Simulation summary

a free-standing (010) film of 10 cation layers cut from β (C2/m) Ga2O3 (indexed on a 12.2 × 3.0 × 5.8 Å cell, with 3 HF taken up on each face per 69 Å² cell) was studied in r²SCAN+rVV10 (remark: not checked against measurements), where its average bond distance in metal layer 1 counting inward from the surface (mean of top and bottom) equals 1.852 Å, its average bond distance in metal layer 2 counting inward from the surface (mean of top and bottom) equals 1.933 Å, its average bond distance in metal layer 3 counting inward from the surface (mean of top and bottom) equals 1.928 Å, its average bond distance in metal layer 4 counting inward from the surface (mean of top and bottom) equals 1.930 Å and its average bond distance in metal layer 5 counting inward from the surface (mean of top and bottom) equals 1.929 Å.
Within ωB97M-V/SMD//B3LYP-D4 with 12 explicit outer waters, [Ga(H<sub>2</sub>O)<sub>6</sub>]³⁺(aq) + C<sub>7</sub>H<sub>5</sub>O<sub>2</sub>⁻(aq) ⇌ [Ga(C<sub>7</sub>H<sub>5</sub>O<sub>2</sub>)(H<sub>2</sub>O)<sub>5</sub>]²⁺(aq) + H<sub>2</sub>O (ligand, in any protonation state: benzoate) (remark: this method missed its lab check; the method's mean absolute error on like measurements is 1.8 log units) is found to have a lg K for complex formation at 25 °C of 7.4 and a ΔG°_rxn(25 °C) of -42.3 kJ mol⁻¹.
AlMe3 adsorbed on fluorinated wurtzite ZnO(10-10), with 11.9 F per nm² (coverage 0.75 per nm², intact) was studied in rev-vdW-DF2//r²SCAN+rVV10 (remark: not checked against measurements; counts from the monomer, though the vapour can be largely dimers; the surface is metastable, as it has a lower form; a bond of the surface opens), where its adsorption energy (negative if bound) equals -1.49 eV.
Mn on Si's site in diamond cubic Si in Fd-3m (charge 0, spin 3/2, about C3v symmetry, nucleus: Si with 4 Si at 2.33 to 2.36 Å, 3.96 Å from the atom with the most spin, mean of 3 alike) was studied in DD-PBE0 on HSE06 geometries (remark: may be spin-contaminated; the isotropic part lacks core polarization), where its isotropic part of the ²⁹Si hyperfine tensor equals -7.85 MHz and its axial spin-dipolar term b of the ²⁹Si A-tensor (A∥ = a<sub>iso</sub> + 2b) equals -1.02 MHz.
The reaction MoCl5 → MoCl4* + Cl* (dissociative adsorption) on clean aluminum (111) surface (1.10 nm² cell) was studied in transition-state theory on r²SCAN+rVV10 (remark: this method missed its lab check on barriers), where its base-10 logarithm of the rate constant (s⁻¹) at 100 °C, with the adsorbed state as the initial state equals 10.3, its base-10 logarithm of the rate constant (s⁻¹) at 200 °C, with the adsorbed state as the initial state equals 10.9, its base-10 logarithm of the rate constant (s⁻¹) at 300 °C, with the adsorbed state as the initial state equals 11.2 and its base-10 logarithm of the rate constant (s⁻¹) at 400 °C, with the adsorbed state as the initial state equals 11.4.
perovskite SrTiO3 with 1 La for Sr and 1 Al for Ti in 4 formula units (lowest arrangement found, (110) film clamped to the lattice of SrRuO3, space group P1) was studied in DFT-PBEsol (remark: not checked against measurements; for one orientation of the dopants), where its energy cost of straining the stress-free cell equals 11.4 meV per formula unit, its ⟨σ<sub>∥</sub>⟩ (tension positive) equals 3.2 GPa and its biaxial misfit strain (+ tensile, − compressive) equals 1.04 %.
a freestanding HfO<sub>2</sub> membrane with (001) faces and 6 cation layers, derived from the polar oIII polymorph (Pca2_1) (polar axis c, 1×2 cell, with 2 × (OH⁻ added on the positive face and H⁺ added on the negative face), doped with 2 Sc for Hf and 1 O vacancy per 52 Å² cell, dopants in the outermost cation layer at the polarization's positive face) was studied in LDA on r²SCAN+rVV10 geometries (remark: the same calculation in r2SCAN+rVV10 missed its lab check), where its segregation energy from the film's middle (negative if favorable) equals -0.017 eV per Sc.
Within RPBE//rev-vdW-DF2, the surface reaction Ti(CH<sub>3</sub>)Cl<sub>2</sub>(ads) + AlH<sub>3</sub>Cl(ads) → TiH(CH<sub>3</sub>)Cl<sub>2</sub>(ads) + AlH<sub>2</sub>Cl(ads) on Al-terminated Al<sub>3</sub>Ti(110) is found to have an E<sub>TS</sub> − E<sub>IS</sub>, with the reactants adsorbed separately as the initial state of 0.33 eV.
The Ge<sub>Si</sub>–C<sub>Si</sub> pair in β-Si<sub>3</sub>N<sub>4</sub> in P6<sub>3</sub>/m (charge 0, Cs symmetry) was studied in PBEsol at r²SCAN's lattice, where its average distance between the defect C atom and 4 neighboring N atoms equals 1.522 Å.
The reaction [C4H9S]* + RuCp2 → C5H5* + [C4H9S]Ru(C5H5) (RuCp2 = bis(cyclopentadienyl)ruthenium) at a full inhibitor layer of butanethiol (bound by BuSH → C4H9S* + ½ H2; 6.1 per nm²) on clean (111) surface of copper (1.48 nm² cell) was studied in r²SCAN+rVV10 (remark: not checked against measurements; a surface atom is drawn up, over an unknown barrier; an inhibitor lifts off the surface, over an unknown barrier; from a constrained structure, not a true saddle; its electronic state is in doubt), where its ΔE<sub>TS</sub> (vs. separated reactants) equals 5.10 eV and its barrier height measured from the adsorbed state equals 5.48 eV.
Within transition-state theory on HSE06-D3(BJ)//r²SCAN+rVV10, the etch step (*Ge)(*GeH)(*Si)SiH + H2O(g) → (*Ge)(*GeH)(*Si)Si(OH) + H2(g) (H2O replacing H) on Si<sub>0.5</sub>Ge<sub>0.5</sub>(100)-(2×1) surface, each dimer atom capped by one H (at a site where one Si atom starts bonded to H at 1.49, Si at 2.36, Ge at 2.40, Ge at 2.45 Å, 1.22 nm² cell) (remark: r2SCAN+rVV10 missed its lab check on barriers; one random arrangement of the alloy) is found to have a log10(rate/s⁻¹) per free site, from the gas at 1 Torr and 25 °C of -20.1, a log10(rate/s⁻¹) per free site, from the gas at 1 Torr and 250 °C of -10.3, a log10(rate/s⁻¹) per free site, from the gas at 1 Torr and 600 °C of -5.0, a base-10 logarithm of the forward rate constant in s⁻¹ at 25 °C, with the adsorbed state as the initial state of -13.9 and a base-10 logarithm of the forward rate constant in s⁻¹ at 250 °C, with the adsorbed state as the initial state of -2.9.
Within transition-state theory on r²SCAN+rVV10, the reaction [C4H10O3P]* + Ru(tmm)(CO)3 → [C4H10O3P]Ru(tmm)(CO)2* + CO (Ru(tmm)(CO)3 = tricarbonyl(trimethylenemethane)ruthenium) at a full inhibitor layer of butylphosphonic acid (bound by BuPO3H2 + OH* → PC4H10O3* + H2O; 1.4 per nm²) on model native oxide of W: a-WO<sub>3</sub>, 4.1 OH nm⁻² (1.46 nm² cell, gas at 10 Pa) (remark: not checked against measurements; from a constrained structure, not a true saddle; its electronic state is in doubt; may be too low, as electrons probably enter the slab's coarsely sampled conduction band; one patch of a glass that a learned potential made; with estimated vibrations) is found to have a log10(ν / s⁻¹) of the reaction out of the adsorbed state at 250 °C of 12.6 and a decadic logarithm of the rate coefficient in s⁻¹ for reaction out of the adsorbed state at 250 °C of -7.7.